r2SCAN gives a Zn atom (bonded to 3 O and 1 H; to 4 O without the defect; 1.89 Å from the defect) at an O vacancy holding one H (charge +1; as H on metal; the missing O was bonded to 1 In, 2 Ga and 1 Zn; nearest metals Ga at 2.0 Å, Ga at 2.0 Å, Zn at 2.1 Å, In at 2.4 Å and Zn at 3.7 Å) in low-density amorphous InGaZnO4 (5.24 g/cm³) (remark: not checked against measurements; a learned potential made the glass; the structure isn't a minimum in HSE06; without the cell's charged background, about 0.2 eV higher per unit of positive charge; with the core hole its sign may differ) an initial-state zinc 1s core-electron binding energy minus its mean value in the film without defects of 0.73 eV and an initial-state Zn 1s core-level binding energy shift relative to the same atom in the defect-free structure of 0.46 eV.

r2SCAN predicts that a Zn atom (neighbours O at 1.92, 1.94 and 2.22 Å; H at 1.62 Å; nearest metal Ga at 3.29 Å; 1.62 Å from the defect) at interstitial H (charge -1; as H on metal; nearest metals Zn at 1.6 Å, Ga at 1.8 Å, In at 3.0 Å, In at 3.2 Å and Zn at 3.3 Å) in amorphous multicomponent oxide with In, Ga and Zn cations in a mole ratio of 2:1:1 (remark: not checked against measurements; a learned potential made the glass; usually not the lowest form at this charge; without the cell's charged background, about 0.2 eV higher per unit of positive charge; with the core hole its sign may differ) has an initial-state zinc 1s core-electron binding energy minus its mean value in the film without defects of 0.30 eV and an initial-state Zn 1s core-level binding energy shift relative to the same atom in the defect-free structure of -0.55 eV.

r2SCAN gives a Zn atom (bonded to 4 O; 2.97 Å from the defect) at interstitial H (charge -1; as a hydroxyl; nearest metals Zn at 2.4 Å, Zn at 2.5 Å, Zn at 2.6 Å, Ga at 2.6 Å and Zn at 3.0 Å) in amorphous multicomponent oxide with In, Ga and Zn cations in a mole ratio of 1:3:6 (remark: not checked against measurements; a learned potential made the glass; metals trap two of the electrons, and in HSE06 such forms are almost never as stable as charge +1; includes a lasting rearrangement of the glass; without the cell's charged background, about 0.2 eV higher per unit of positive charge; with the core hole its sign may differ) an initial-state zinc 1s core-electron binding energy minus its mean value in the film without defects of 0.28 eV and an initial-state Zn 1s core-level binding energy shift relative to the same atom in the defect-free structure of 0.30 eV.

r2SCAN gives a Zn atom (bonded to 4 O; 3.48 Å from the defect) at an O vacancy holding one H (charge -1; as H on metal; the missing O was bonded to 4 Zn; nearest metals Zn at 1.6 Å, Zn at 1.8 Å, Zn at 1.9 Å, Zn at 2.1 Å and Zn at 2.9 Å) in amorphous Ga-Zn-O with Ga:Zn = 1:2 (remark: not checked against measurements; a learned potential made the glass; it may ionize in a larger cell; metals trap two of the electrons, and in HSE06 such forms are almost never as stable as charge +1; without the cell's charged background, about 0.2 eV higher per unit of positive charge; with the core hole its sign may differ) an initial-state zinc 1s core-electron binding energy minus its mean value in the film without defects of 0.14 eV and an initial-state Zn 1s core-level binding energy shift relative to the same atom in the defect-free structure of -0.04 eV.

r2SCAN gives a Zn atom (bonded to 4 O; 3.29 Å from the defect) at interstitial H (charge -1; as H on metal; nearest metals Zn at 1.7 Å, Zn at 1.8 Å, In at 2.7 Å, Zn at 2.7 Å and Zn at 2.9 Å) in amorphous In-Zn-O with In:Zn = 1:3 (remark: not checked against measurements; a learned potential made the glass; usually not the lowest form at this charge; without the cell's charged background, about 0.2 eV higher per unit of positive charge; with the core hole its sign may differ) an initial-state zinc 1s core-electron binding energy minus its mean value in the film without defects of -0.24 eV and an initial-state Zn 1s core-level binding energy shift relative to the same atom in the defect-free structure of 0.07 eV.

r2SCAN gives a Zn atom (bonded to 4 O; 3.22 Å from the defect) at an O vacancy holding one H (charge +1; as H on metal; the missing O was bonded to 3 In and 1 Zn; nearest metals In at 2.1 Å, In at 2.3 Å, Zn at 2.3 Å, In at 2.4 Å and Zn at 3.2 Å) in amorphous In-Ga-Zn oxide (In:Ga:Zn = 4:2:3) (remark: not checked against measurements; a learned potential made the glass; without the cell's charged background, about 0.2 eV higher per unit of positive charge; with the core hole its sign may differ) an initial-state zinc 1s core-electron binding energy minus its mean value in the film without defects of 0.29 eV and an initial-state Zn 1s core-level binding energy shift relative to the same atom in the defect-free structure of 0.00 eV.

r2SCAN predicts that a Zn atom (bonded to 4 O; to 5 O without the defect; 2.38 Å from the defect) at an O vacancy (charge +2; the missing O was bonded to 1 In, 1 Ga and 2 Zn; nearest metals Zn at 2.4 Å, Zn at 2.4 Å, Ga at 2.6 Å, Zn at 3.3 Å and Ga at 3.4 Å) in amorphous multicomponent oxide with In, Ga and Zn cations in a mole ratio of 1:1:2 (remark: not checked against measurements; a learned potential made the glass; includes a lasting rearrangement of the glass; without the cell's charged background, about 0.2 eV higher per unit of positive charge; with the core hole its sign may differ) has an initial-state zinc 1s core-electron binding energy minus its mean value in the film without defects of -0.11 eV and an initial-state Zn 1s core-level binding energy shift relative to the same atom in the defect-free structure of -0.33 eV.

r2SCAN gives a Zn atom (bonded to 4 O and 1 H; to 5 O without the defect; 1.68 Å from the defect) at an O vacancy holding one H (charge -1; as H on metal; the missing O was bonded to 2 In and 2 Zn; nearest metals In at 1.6 Å, In at 1.9 Å, In at 2.5 Å, Zn at 2.5 Å and Zn at 2.8 Å) in amorphous multicomponent oxide with In, Ga and Zn cations in a mole ratio of 5:1:6 (remark: not checked against measurements; a learned potential made the glass; it may ionize in a larger cell; metals trap two of the electrons, and in HSE06 such forms are almost never as stable as charge +1; includes a lasting rearrangement of the glass; without the cell's charged background, about 0.2 eV higher per unit of positive charge; with the core hole its sign may differ) an initial-state zinc 1s core-electron binding energy minus its mean value in the film without defects of 0.02 eV and an initial-state Zn 1s core-level binding energy shift relative to the same atom in the defect-free structure of 0.22 eV.

r2SCAN gives a Zn atom (bonded to 4 O; 3.53 Å from the defect) at interstitial H (charge -1; as a hydroxyl; nearest metals Zn at 2.3 Å, Zn at 2.4 Å, Ga at 2.5 Å, Zn at 2.5 Å and Zn at 2.6 Å) in amorphous Ga-Zn-O with Ga:Zn = 1:5 (remark: not checked against measurements; a learned potential made the glass; it may ionize in a larger cell; metals trap two of the electrons, and in HSE06 such forms are almost never as stable as charge +1; includes a lasting rearrangement of the glass; without the cell's charged background, about 0.2 eV higher per unit of positive charge; with the core hole its sign may differ) an initial-state zinc 1s core-electron binding energy minus its mean value in the film without defects of 0.01 eV and an initial-state Zn 1s core-level binding energy shift relative to the same atom in the defect-free structure of 0.02 eV.

r2SCAN gives a Zn atom (bonded to 5 O; 3.42 Å from the defect) at an O vacancy holding one H (charge -1; as H on metal; the missing O was bonded to 1 In, 1 Ga and 2 Zn; nearest metals In at 1.9 Å, Ga at 1.9 Å, Zn at 2.4 Å, Zn at 2.4 Å and Zn at 3.4 Å) in amorphous In-Ga-Zn oxide (In:Ga:Zn = 2:1:3) (remark: not checked against measurements; a learned potential made the glass; it may ionize in a larger cell; metals trap two of the electrons, and in HSE06 such forms are almost never as stable as charge +1; without the cell's charged background, about 0.2 eV higher per unit of positive charge; with the core hole its sign may differ) an initial-state zinc 1s core-electron binding energy minus its mean value in the film without defects of 0.01 eV and an initial-state Zn 1s core-level binding energy shift relative to the same atom in the defect-free structure of -0.08 eV.

r2SCAN predicts that a Zn atom (bonded to 5 O; 3.90 Å from the defect) at an O vacancy holding one H (charge -1; as H on metal; the missing O was bonded to 3 In and 1 Zn; nearest metals In at 1.7 Å, In at 2.1 Å, In at 2.5 Å, In at 2.7 Å and Zn at 3.7 Å) in amorphous In-Ga-Zn oxide (In:Ga:Zn = 3:1:2) (remark: not checked against measurements; a learned potential made the glass; it may ionize in a larger cell; metals trap two of the electrons, and in HSE06 such forms are almost never as stable as charge +1; without the cell's charged background, about 0.2 eV higher per unit of positive charge; with the core hole its sign may differ) has an initial-state zinc 1s core-electron binding energy minus its mean value in the film without defects of -0.61 eV and an initial-state Zn 1s core-level binding energy shift relative to the same atom in the defect-free structure of 0.09 eV.

r2SCAN predicts that a Zn atom (bonded to 4 O; 3.78 Å from the defect) at an O vacancy (charge +2; the missing O was bonded to 1 Ga and 3 Zn; nearest metals Zn at 2.2 Å, Zn at 2.4 Å, Ga at 2.4 Å, Zn at 2.6 Å and Ga at 3.1 Å) in amorphous In-Ga-Zn oxide (In:Ga:Zn = 1:1:4) (remark: not checked against measurements; a learned potential made the glass; without the cell's charged background, about 0.2 eV higher per unit of positive charge; with the core hole its sign may differ) has an initial-state zinc 1s core-electron binding energy minus its mean value in the film without defects of -0.01 eV and an initial-state Zn 1s core-level binding energy shift relative to the same atom in the defect-free structure of 0.18 eV.

r2SCAN predicts that a Zn atom (bonded to 4 O; 3.62 Å from the defect) at interstitial H (charge -1; as a hydroxyl; nearest metals Ga at 2.5 Å, Ga at 2.6 Å, Ga at 2.6 Å, In at 2.7 Å and Ga at 3.4 Å) in amorphous multicomponent oxide with In, Ga and Zn cations in a mole ratio of 1:2:1 (remark: not checked against measurements; a learned potential made the glass; metals trap two of the electrons, and in HSE06 such forms are almost never as stable as charge +1; includes a lasting rearrangement of the glass; without the cell's charged background, about 0.2 eV higher per unit of positive charge; with the core hole its sign may differ) has an initial-state zinc 1s core-electron binding energy minus its mean value in the film without defects of 0.50 eV and an initial-state Zn 1s core-level binding energy shift relative to the same atom in the defect-free structure of 0.25 eV.

r2SCAN predicts that a Zn atom (bonded to 4 O; to 5 O without the defect; 2.56 Å from the defect) at an O vacancy holding one H (charge +1; as H on metal; the missing O was bonded to 2 In, 1 Ga and 1 Zn; nearest metals In at 2.1 Å, In at 2.2 Å, Ga at 2.2 Å, Zn at 2.6 Å and Zn at 3.6 Å) in amorphous In-Ga-Zn oxide (In:Ga:Zn = 1:3:2) (remark: not checked against measurements; a learned potential made the glass; without the cell's charged background, about 0.2 eV higher per unit of positive charge; with the core hole its sign may differ) has an initial-state zinc 1s core-electron binding energy minus its mean value in the film without defects of 0.23 eV and an initial-state Zn 1s core-level binding energy shift relative to the same atom in the defect-free structure of 0.29 eV.